When an In2GaAlS6(010) slab in C2/c, monoclinic (7.8 Å film) is calculated with HSE, the surface formation energy is 0.25 J/m^2.
When a neutral Ag vacancy (next to 8 Ag and 4 Au) in Au2Ag7InSn2 in Amm2 (36-atom cell, from the pure elements) is calculated with GGA-PBEsol, the ΔE_f is 0.99 eV.